Formula; Symmetry; Method; Result
Rb3Ce2PaTe6; C2/m, No. 12; r²SCAN+rVV10; "number of electrons in occupied 4p states per Rb atom 6.0; DOS-weighted average of E − EF over occupied Rb 4p states -12.70 eV; number of electrons in occupied 5d states per Ce atom 1.7; number of electrons in occupied 4f states per Ce atom 1.3; DOS-weighted average of E − EF over occupied Ce 4f states -0.90 eV; number of electrons in occupied 6d states per Pa atom 2.3"
ordered Mg0.25Hg0.25Zn0.5Se; I-42m, No. 121; r²SCAN+rVV10; "number of electrons in occupied 5d states per Hg atom 10; centre of gravity of the occupied Hg 5d states with respect to the top of the valence band -6.27 eV; number of electrons in occupied 3d states per Zn atom 10; centre of gravity of the occupied Zn 3d states with respect to the top of the valence band -6.31 eV; number of electrons in occupied 4p states per Se atom 5.2; centre of gravity of the occupied Se 4p states with respect to the top of the valence band -2.23 eV"
Fe14CoZn; Cmmm, No. 65; DFT (r2SCAN); "number of electrons in occupied 3d states per Fe atom 6.8; DOS-weighted average of E − EF over occupied Fe 3d states -2.37 eV; number of electrons in occupied 3d states per Co atom 7.8; DOS-weighted average of E − EF over occupied Co 3d states -2.58 eV; number of electrons in occupied 3d states per Zn atom 9.9; DOS-weighted average of E − EF over occupied Zn 3d states -7.48 eV"
VIrCuGa; F-43m, No. 216; DFT (r2SCAN); "number of electrons in occupied 3d states per V atom 3.9; centre of gravity of the occupied V 3d states with respect to the top of the valence band -2.19 eV; number of electrons in occupied 5d states per Ir atom 8.0; centre of gravity of the occupied Ir 5d states with respect to the top of the valence band -3.55 eV; number of electrons in occupied 3d states per Cu atom 9.7; centre of gravity of the occupied Cu 3d states with respect to the top of the valence band -3.25 eV"
Zn2Ga9Al; P4/mmm; DFT (r2SCAN); "number of electrons in occupied 3p states per Al atom 2.0; DOS-weighted average of E − EF over occupied Al 3p states -4.24 eV"
Sr2Ni4ZnGe3; P-4m2, No. 115; DFT (r2SCAN); "number of electrons in occupied 3d states per Ni atom 9.0; DOS-weighted average of E − EF over occupied Ni 3d states -1.82 eV; number of electrons in occupied 3d states per Zn atom 10; DOS-weighted average of E − EF over occupied Zn 3d states -7.40 eV; number of electrons in occupied 4s states per Ge atom 1.6; DOS-weighted average of E − EF over occupied Ge 4s states -8.85 eV"
Zr2CrNiIr2Al2; P-4m2, No. 115; DFT (r2SCAN); "number of electrons in occupied 5d states per Ir atom 8.0; DOS-weighted average of E − EF over occupied Ir 5d states -3.44 eV; number of electrons in occupied 3p states per Al atom 2.4; DOS-weighted average of E − EF over occupied Al 3p states -3.60 eV"
La5Ga5Al2; C2/m; DFT (r2SCAN); "number of electrons in occupied 4p states per Ga atom 2.2; DOS-weighted average of E − EF over occupied Ga 4p states -1.74 eV; number of electrons in occupied 3p states per Al atom 2.1; DOS-weighted average of E − EF over occupied Al 3p states -2.46 eV"
Rb2RuTe3O12; R-3m, No. 166; DFT (r2SCAN); "number of electrons in occupied 5p states per Te atom 1.2; centre of gravity of the occupied Te 5p states with respect to the top of the valence band -7.15 eV; number of electrons in occupied 2p states per O atom 4.9; centre of gravity of the occupied O 2p states with respect to the top of the valence band -3.87 eV"
Pd5Ga; Cmmm; DFT (r2SCAN); "number of electrons in occupied 4d states per Pd atom 9.3; DOS-weighted average of E − EF over occupied Pd 4d states -2.63 eV; number of electrons in occupied 4s states per Ga atom 1.2; DOS-weighted average of E − EF over occupied Ga 4s states -6.93 eV; number of electrons in occupied 4p states per Ga atom 2.0; DOS-weighted average of E − EF over occupied Ga 4p states -3.92 eV"
LiZrPdTl; F-43m, No. 216; DFT (r2SCAN); "number of electrons in occupied 6p states per Tl atom 2.8; centre of gravity of the occupied Tl 6p states with respect to the top of the valence band -2.09 eV"
Sc2RhAu6; C2/m; DFT (r2SCAN); "number of electrons in occupied 3d states per Sc atom 1.9; DOS-weighted average of E − EF over occupied Sc 3d states -3.00 eV; number of electrons in occupied 4d states per Rh atom 8.5; DOS-weighted average of E − EF over occupied Rh 4d states -2.31 eV; number of electrons in occupied 5d states per Au atom 9.7; DOS-weighted average of E − EF over occupied Au 5d states -4.81 eV"